Compound & Symmetry & Functional & Minimum optical phonon frequency ω_min at the Γ point (imaginary modes negative) [cm-1] \\
\hline
tetragonal Ti2VAu & P4_2/mmc, #131 & HSE06 & 102.3 \\
rhombohedral NiCr2TiO6 & R3, #146 & r²SCAN & 207.5 \\
tetragonal MoRh2Ga & I4/mmm, #139 & MACE-MPA-0 (machine-learned potential) & 92.17 \\
tetragonal Na2MgGeS4 & I-42m, #121 & PET-MAD-S 1.6 (machine-learned potential) & 70.47 \\
tetragonal V5CrFe4 & P4/mmm, #123 & SevenNet-l3i5 (machine-learned potential) & 53.64 \\
tetragonal VFe6Ir & P4/mmm, #123 & SevenNet-0 (machine-learned potential) & 31.30 \\
hexagonal VRu7 & P-6m2, #187 & PBEsol & 129.5 \\
rhombohedral ScCuO3 & R-3c, #167 & SevenNet-0 (machine-learned potential) & -239.4 \\
GaB2P3 & Imm2 & PET-MAD-S 1.6 (machine-learned potential) & 159.9 \\
monoclinic RbLiAg2Se2 & C2/m, #12 & PET-OMat-S (machine-learned potential) & 37.10 \\
CdSb2 & Pa-3 & LDA & 21.89 \\
Ba2Ca2Cu4BiSb3 & Cm & PET-MAD-S 1.6 (machine-learned potential) & 57.81 \\